First-principles data

Hf2NbSe2Te4 in P3m1, #156 by HSE06+D3(BJ) -> calculated bandgap energy 0.00 eV